Calculated properties

| Compound | Symmetry | Case | Functional | Remark | Result |
|---|---|---|---|---|---|
| Ti4Pt3NiGe4 (titanium platinum nickel germanide) | R3m, #160 | - | GGA-PBEsol | - | mean atomic volume 16.6 Å^3/atom |
| Cu2InAuSn2 | P-4m2 | - | BEEF-vdW | - | mean atomic volume 21.7 Å^3/atom |
| Al4GaN5 (aluminum gallium nitride) | Immm, #71 | (001) in-plane biaxial strain of -2.4% | HLE16 | - | computed min. direct gap 3.735 eV |
| K2PtS2 (potassium platinum sulfide) | Cmc2_1, #36 | - | evGW0@PBEsol | - | computed band-gap energy 2.75 eV |
| W3NbMo2Ru3Ni3 | P-1, #2 | - | r²SCAN | - | mean atomic volume 14.0 Å^3/atom |
| Ti3AuN (titanium gold nitride) | Pm-3m, #221 | +3% biaxial (001) strain at constant perpendicular cell length | HISS | doubtful: the cells may be in different spin or electronic states, so their differences needn't come from the stated change | density of states within about 0.2 eV of the Fermi energy 0.247 states/eV per atom; degree of spin polarisation around EF 9.99 %; maximum local spin moment 0.734 Bohr magnetons; strain energy -12.40 meV atom⁻¹ |
| AgMnInS3 (silver manganese indium sulfide) | P1, #1 | (001) in-plane biaxial strain of -1% | GGA-PBEsol | - | lattice parameter along the a axis 3.924 Å; b-axis lattice constant 5.602 Å; unit-cell edge length c 6.941 Å; ρ 4.660 g/cm3; average nearest-neighbour interatomic distance 2.377 Å; shortest S–neighbor distance in the first coordination shell 2.315 Å |
| BeCu2GeTe4 | I-42m | - | LDA | - | density of states within about 0.2 eV of the Fermi energy 0.177 states/eV per atom |
| SnSi9 (tin silicide) | I-4, #82 | - | r²SCAN | doubtful | average electron effective mass 0.26 mₑ |
| Zr-Ta-Ru compound ZrTa2Ru | P4mm, #99 | - | GGA-PBEsol | - | resistivity ρ at 300 K 13.9 μΩ-cm |
| KLaO2 (potassium lanthanum oxide) | P6_3/mmc, #194 | - | r²SCANh | - | computed min. direct gap 5.087 eV |
| Mo-Pd compound MoPd8 | I4/mmm, #139 | - | HSE06 | - | computed band-gap energy 0.00 eV |
| La2BiO2 | I4/mmm | - | HSE12s | - | computed band-gap energy 0.00 eV |
| LaRhGe (lanthanum rhodium germanide) | P4/nmm, #129 | - | r²SCAN | - | mean atomic volume 22.1 Å^3/atom |
| H6O2ICl | R3m, #160 | - | PBEsol+D3(BJ) | - | elastic stiffness constant C33 8.52 GPa; elastic stiffness constant C44 7.66 GPa; largest normal-mode wavenumber at the simulation cell's Brillouin-zone center 2864 cm^-1; Poisson's ratio (Hill) 0.267 |
| HgZnSe2 | Pmc21 | - | Stillinger-Weber (force field) | without LO-TO splitting | highest phonon wavenumber at q = 0 (without LO–TO splitting) 313 cm^-1 |
| Mg2PdH4 (magnesium palladium hydride) | I4/mmm, #139 | - | MACE-MPA-0 (machine-learned potential) | without LO-TO splitting | highest phonon wavenumber at q = 0 (without LO–TO splitting) 1913 cm^-1 |
| La2PtNiB2N2 | P-4m2 | - | SCAN | - | density of states within about 0.2 eV of the Fermi energy 0.354 states/eV per atom |
| Ta-Pd-Ni compound TaPd2Ni | P4/mmm, #123 | (001) in-plane biaxial strain of -2.4% | HSE03 | - | computed band-gap energy 0.00 eV |
| Al2Tl2TeSe3 | P3m1, #156 | - | HSE06 | - | compression modulus 47 GPa |
| Ca4SnTe5 (calcium tin telluride) | I4/mmm, #139 | - | DSH | - | computed min. direct gap 1.105 eV |
| Fe-Pt-In compound FePt2In | P4/mmm, #123 | - | WC | not the ground state | magnetic moment 0.85 μ_B/atom |
| Ca2PbBr6 (calcium lead bromide) | C2/m, #12 | - | rVV10 | - | min. optical phonon freq. at Γ (imag. as negative) 15.30 cm^-1 |
| Ag4Br2I3Cl3 | Cm, #8 | - | LDA | doubtful: it includes the strain energy of another functional's geometry | ΔE_mix vs. Pm Ag2BrCl3 and Pm Ag2BrI3 -3.098 meV atom⁻¹ |